Calculated properties

InV2 (space group No. 139), (100) surface plane, t_film = 6.3 Å / HSE06 / density of states N(E) averaged over approximately E_F ± 0.2 eV 0.673 states/eV per atom